Compound & Symmetry & Case & Functional & Remark & Result \\
\hline
bare α-quartz SiO2(0001), closed by siloxane bridges & - & surface Si atom (bonded to 4 O; 0.6 Å below the surface's top heavy atom; one of 14 alike) & r2SCAN ΔSCF on r2SCAN+rVV10 geometries & its lab check passed, but had no case like this & Si 2p3/2 core ionization energy (vacuum-level reference, calibrated using one measured peak) 108.89 eV; Si 2p3/2 chemical shift referenced to the substrate's own Si 2p3/2 line -0.09 eV; Si 2p3/2 CLS in the initial-state approximation, relative to the substrate peak -0.24 eV; final-state contribution to the Si 2p3/2 core-level shift relative to the substrate peak 0.15 eV \\
Si(100)-(2×1), with one H on each dimer atom & - & N atom (in C10H24MoN3; bonded to 2 C and Mo) of the adsorbed product of the step Si-H* + Mo(NtBu)2(NMe2)2 → Si-Mo(NtBu)2(NMe2)* + HNMe2, coverage 0.85 per nm² & PBEsol ΔSCF on r2SCAN+rVV10 geometries & its lab check passed, but had no case like this; the product may have lower forms & E$_{B}$(N 1s) (adsorbate-free surface E$_{vac}$ = 0, calibrated to one experimental line) 403.37 eV \\
bare TiN(100) & - & C atom (bonded to 3 H and N; one of 6 alike) of intact adsorbed HfCp(NMe2)3, coverage 0.86 per nm² & r2SCAN on r2SCAN+rVV10 geometries & the hole is probably overscreened in this small cell & Bader charge on core-ionised C, counting the hole's positive charge -0.78 e; screening electrons gained by the adsorbate with the core hole (Bader count, which overstates charge transfer) 0.67 \\
amorphous In-Ga-Zn oxide (In:Ga:Zn = 10:1:1) & - & O atom (bonded to 3 In and 1 Ga; 2.96 Å from the defect) at interstitial H (charge -1; as a hydroxyl; nearest metals In at 2.6 Å, Ga at 2.6 Å, Ga at 2.8 Å, In at 2.8 Å and In at 3.1 Å) & LAK on r2SCAN geometries & such values missed their lab check; a learned potential made the glass; it may ionize in a larger cell; metals trap two of the electrons, and in HSE06 such forms are almost never as stable as charge +1; includes a lasting rearrangement of the glass; the sign means little, as η is near 1 & electric quadrupole coupling constant C_Q of the O-17 nucleus -1.47 MHz \\
isolated neutral Pb–Bi diatomic system & - & different orbitals for different spins, lowest state found & scalar-relativistic r2SCAN & - & ⟨S²⟩ value at R = 1 Å 0.76; ⟨S²⟩ value at R = 1.1 Å 0.75; ⟨S²⟩ value at R = 1.2 Å 0.75; ⟨S²⟩ value at R = 1.3 Å 0.75; ⟨S²⟩ value at R = 1.4 Å 0.75; ⟨S²⟩ value at R = 1.5 Å 0.75 \\
GaN(0001), with NH2 on three in four of the top Ga atoms and NH3 on the rest & - & band of the antisymmetric N-H stretch of weakly hydrogen-bonded NH2 bonded to Ga (the higher in wavenumber of 2 such; 3 modes per cell), 1.0 nm² cell & PBEsol & not checked against measurements; the slab has an unscreened polarization field & surface-normal component of the infrared intensity per cell 0.3 km/mol \\
cubic Al1 Pt1 & P2$_{1}$3 & substrate-free layer, 0.69 nm thick, parallel to the (110) plane, 12-atomic-layer slab, Al-terminated on both sides, unrelaxed spacing of 0.65 Å to the subsurface Al/Pt layer, T = 300 K, transport along [001] & PBEsol + non-self-consistent spin-orbit coupling on rescaled r2SCAN geometries & not checked against measurements & width-normalized ballistic conductance 4.53 G₀/nm; area-specific ballistic conductance G$_{bal}$/A 0.510 ×10¹⁵ S/m²; ratio of ballistic conductance per cross-sectional area to that of the bulk 2.58; relative conductivity σ/σ$_{bulk}$ (constant-τ approximation, same τ for both) 1.96 \\
cyclo[C(CHC)CHCHCHCH] adsorbed on Ru(0001) precovered with 3.9 O per nm² & - & supercell area of 1.02 nm² & r2SCAN+rVV10//rev-vdW-DF2 & the same calculation in rev-vdW-DF2 missed its lab check on clean surfaces; the layer rearranges into a higher form than its reference, and a lower one may exist & formation energy relative to CH$_{4}$(g) and H$_{2}$(g) 7.11 eV; change in adsorbate binding energy from the clean surface (positive = weakened, negative = strengthened) 0.82 eV \\
In1 P1 & - & arsenic-for-phosphorus substitution, neutral charge state, defect density 1×10²⁰ cm⁻³ & HSE06 (partly with r2SCAN force constants) + T-matrix and Boltzmann transport & the same calculation in r2SCAN missed its lab check & κ$_{L}$ at 200 K 71.6 W/m-K; κ$_{L}$ at 400 K 35.6 W/m-K; κ$_{L}$ at 600 K 22.7 W/m-K \\
wurtzite GaN:Si with 6.25% cation-site substitution and 2.08% of cation sites vacant for charge compensation & - & zero stress, single Ga$_{44}$Si$_{3}$N$_{48}$ SQS, homogeneous polarization switching via the nonpolar h-BN-like phase & r2SCAN+rVV10 & - & mean anion shift relative to the cation sublattice 1.274 Å; path-averaged Z* per anion -2.97 e \\
amorphous InGaZnO_x (In/Ga/Zn molar ratio 5/1/6) & - & O atom (bonded to 3 In and 1 Ga; to 2 In, 1 Ga and 1 Zn without the defect; 2.73 Å from the defect) at interstitial H (charge -1; as H on metal; nearest metals Zn at 1.7 Å, Zn at 1.8 Å, In at 2.6 Å, In at 2.9 Å and Ga at 3.0 Å) & r2SCAN & not checked against measurements; a learned potential made the glass; usually not the lowest form at this charge; without the cell's charged background, about 0.2 eV higher per unit of positive charge; with the core hole its sign may differ & initial-state O 1s core-level shift (CLS) from the mean O binding energy in the defect-free film 0.13 eV; initial-state chemical shift of the O 1s XPS binding energy from the same atom's defect-free value -0.27 eV \\
amorphous InGaZnO_x (In/Ga/Zn molar ratio 1/2/1) & - & In atom (with a share of the trapped electrons; neighbours O at 2.12, 2.15, 2.19 and 2.29 Å; nearest metal Ga at 2.53 Å; 1.76 Å from the defect) at an O vacancy holding one H (charge -1; as H on metal; the missing O was bonded to 1 In, 2 Ga and 1 Zn; nearest metals Ga at 1.6 Å, In at 1.8 Å, Ga at 2.1 Å, Zn at 2.6 Å and Zn at 3.6 Å) & r2SCAN ΔSCF & not checked against measurements; a learned potential made the glass; metals trap two of the electrons, and in HSE06 such forms are almost never as stable as charge +1; without the cell's charged background, about 0.2 eV higher per unit of positive charge & XPS chemical shift ΔE$_{b}$ of the In 3d level relative to its mean in the defect-free film -0.86 eV \\
the gas-phase dissociative ionization e⁻ + AlCl2(OH) → AlCl2⁺ + OH + 2 e⁻ & - & - & CCSD(T)//ωB97X-D3(BJ) & not checked against measurements & thermochemical reaction threshold ΔE(0 K) 13.30 eV \\
low-density non-crystalline InGaZnO$_{4}$ (mass density 5.53 g/cm³) & - & O atom (neighbours Ga at 1.83 Å (which has 4 O), Ga at 1.92 Å (4 O), In at 2.06 Å (5 O); 1.38 Å from the defect) at an O vacancy (charge +2; the missing O was bonded to 1 In, 2 Ga and 1 Zn; nearest metals Ga at 2.1 Å, Ga at 2.2 Å, In at 2.5 Å, Zn at 2.8 Å and Ga at 3.7 Å) & LAK ΔSCF on r2SCAN geometries & not checked against measurements; a learned potential made the glass; without the cell's charged background, about 0.2 eV higher per unit of positive charge & XPS chemical shift ΔE$_{b}$ of the O 1s level relative to its mean in the defect-free film 0.73 eV \\
gas-phase dissociation AlMe3⁻ → AlMe2⁻ + CH3 & - & - & ωB97M-V//ωB97X-D3(BJ) & not checked against measurements; the ion is at best metastable & reaction energy for dissociation at 0 K 2.51 eV \\
Ni3Al & Pm-3m & F trapped at a vacancy of Ni, F next to 1 Al and 2 Ni, including the vacancy's formation, F taken from F2 gas, removed Ni referred to the pure element & RPBE on rescaled r2SCAN geometries & not checked against measurements; run without spin, though r2SCAN would give the crystal moments & solution energy E$_{sol}$ excluding zero-point energy 0.24 eV; solution energy with zero-point vibrational energy (ZPVE) evaluated at the r2SCAN level 0.25 eV \\